With MACE-MPA-0 (machine-learned potential), we obtain for FeNi3S4 (I-42m) (remark: without LO-TO splitting) a highest optical phonon frequency at Γ of 309 1/cm. Calculations on C24H15F6O8SbS8 (P-1) with HSE06+D3 yield a theoretical density of 2.063 g/cc, a mean nearest-neighbor separation of 1.344 Å, a lattice constant a of 7.200 Å, a b lattice parameter of 10.66 Å, a c of 10.89 Å and a mean Sb-site bond distance (CN = 6) of 1.897 Å. With r2SCAN+D3(BJ), we obtain for As6O12Os (R-3) a net spin moment of 0.1 μB/atom. Calculations on MgCd4O5 (I4/m) (-1% uniaxial strain along [100]) with HSE06 yield a calculated electronic band gap of 1.3 eV. Calculations on Cr2N4VW (P3m1) with PBEsol yield an atomic volume of 10 A^3/atom. Calculations on Ba2CaOP2Sr (Immm) with LDA yield a calculated electronic band gap of 0.3 eV. Calculations on Cu2Rh5 (Immm) (+2.4% uniaxial strain along [001]) with HSE06 yield an atomic volume of 13 A^3/atom. With PBEsol, we obtain for AgPdSn6 (P-1) (remark: without LO-TO splitting) a highest optical phonon frequency at Γ of 181 1/cm. Calculations on Xe (Fm-3m) (at 4 GPa) with LDA yield a harmonic average of the effective mass of holes over crystal directions of 0.791 mₑ. With r2SCAN, we obtain for Al3Co3Cu (R3m) (-1.5% uniaxial strain along [0001]) (remark: doubtful) an atomic volume of 12 A^3/atom. Calculations on rhombohedral As (-1.2% biaxial strain in the (0001) plane) with PET-OMat-S+D3(BJ) (machine-learned potential) (remark: without LO-TO splitting) yield a highest optical phonon frequency at Γ of 253 1/cm. Measurements on unstrained As (R-3m) find a highest zone-centre phonon of 257 cm⁻¹ (A1g mode, crystalline arsenic, Raman). With MACE-MPA-0 (machine-learned potential), we obtain for Bi2O2Se3Sr2 (C2/m) (+1.5% biaxial strain in the (001) plane) a strain-induced change in total energy of 3.131 meV per atom and an average in-plane normal stress (+ tensile, − compressive) of 1.278 GPa. Calculations on CuMgSTe (P4/mmm) (at 3 GPa) with PBEsol+D3(BJ) yield a DOS within ~0.2 eV of E_F of 0.373 states/eV per atom and an average electron speed at the Fermi level of 5.939 10⁵ m/s. Calculations on Al6Co6Ti (Immm) with r2SCAN yield a theoretical density of 5.557 g/cc, a mean nearest-neighbor separation of 2.486 Å, a lattice constant a of 4.838 Å, a b lattice parameter of 8.337 Å, a c of 8.348 Å and a mean Co-site bond distance (CN = 10) of 2.476 Å. With PBEsol, we obtain for AsBiN2Sr6 (Fm-3m) a formation energy of -0.9 eV per atom. Calculations on AgBi2F8 (C2/m) (at 20 GPa) with r2SCAN yield a lattice constant a of 12.73 Å, a b lattice parameter of 3.965 Å, a c of 5.200 Å, a theoretical density of 9.329 g/cc, a mean nearest-neighbor separation of 2.163 Å and a smallest first-neighbour distance of fluorine of 2.080 Å.